Calculated properties

At the r2SCAN meta-GGA level, the (100) surface of Ti5Te in Cmmm (8.1 Å film) shows an E_vac − EF of 3.9 eV.

According to r2SCAN meta-GGA, the (110) surface of Ir3CuAl4 in P4/mmm (10.5 Å film) has an E_vac − EF of 5.0 eV.